Simulation summary

Task: estimate the r2SCAN+rVV10 result for Rb2MnSe2S (P-1).
Answer: NN Mn–S separation 2.21 Å, NN Mn–Se separation 2.27 Å and NN Rb–Se separation 3.42 Å

Task: estimate the r²SCAN result for Mn2Au5 (C2/m).
Answer: first-neighbor distance r(Au–Au) 2.81 Å and NN Mn–Au separation 2.82 Å

Q: What does r²SCAN give for Mg5In5Sn2 (C2/m)?
A: The NN Mg–Sn separation is 3.07 Å, the first-neighbor distance r(In–In) is 3.11 Å and the NN Mg–In separation is 3.11 Å.

Q: What does r²SCAN give for Zr3IrPtAuZn3 (P-6)?
A: The NN Au–Zn separation is 2.62 Å, the NN Pt–Zn separation is 2.67 Å, the NN Ir–Zn separation is 2.68 Å and the NN Zr–Ir separation is 2.76 Å.

Task: estimate the r²SCAN result for ZrCo2Ga3 (Cmcm).
Answer: NN Co–Ga separation 2.35 Å and NN Zr–Co separation 2.83 Å

Task: estimate the r2SCAN+rVV10 result for SbH2Cl6 (C2/c).
Answer: NN H–Cl separation 1.30 Å and NN Sb–Cl separation 2.35 Å

Q: What does r²SCAN give for CaCuSb (P-6m2)?
A: The NN Cu–Sb separation is 2.55 Å, the NN Ca–Sb separation is 3.27 Å and the NN Ca–Cu separation is 3.28 Å.

Task: estimate the r2SCAN+rVV10 result for C15H20O4 (P21).
Answer: NN H–O separation 0.99 Å, NN C–H separation 1.09 Å, NN C–O separation 1.21 Å and first-neighbor distance r(C–C) 1.34 Å

Task: estimate the r²SCAN result for ZrPt5Au2 (Fmmm).
Answer: NN Pt–Au separation 2.82 Å, first-neighbor distance r(Pt–Pt) 2.82 Å and NN Zr–Pt separation 2.82 Å

Task: estimate the r2SCAN+rVV10 result for Nb3PoAt7 (P3m1).
Answer: NN Nb–Po separation 2.80 Å and NN Nb–At separation 2.84 Å

Q: What does r²SCAN give for CaCeReH6 (F-43m)?
A: The NN Re–H separation is 1.77 Å, the NN Ca–H separation is 2.60 Å and the NN Ce–H separation is 2.60 Å.

Q: What does r²SCAN give for Nb2RuSi2 (C2/m)?
A: The NN Ru–Si separation is 2.28 Å, the first-neighbor distance r(Si–Si) is 2.36 Å and the NN Nb–Si separation is 2.62 Å.

Task: estimate the r2SCAN+U+rVV10 result for CsTl2MoBr6 (P2_1/c).
Answer: NN Mo–Br separation 2.62 Å, NN Tl–Br separation 3.20 Å and NN Cs–Br separation 3.48 Å

Task: estimate the r²SCAN result for Rh3Al4 (R-3m).
Answer: NN Rh–Al separation 2.50 Å

Task: estimate the r²SCAN result for NiPt9Zn2 (P4/mmm).
Answer: NN Ni–Pt separation 2.72 Å, first-neighbor distance r(Pt–Pt) 2.72 Å and NN Pt–Zn separation 2.75 Å

Q: What does r²SCAN give for Y2AuAl6Ge4 (R-3m)?
A: The NN Al–Ge separation is 2.53 Å, the NN Au–Al separation is 2.56 Å and the NN Y–Ge separation is 2.97 Å.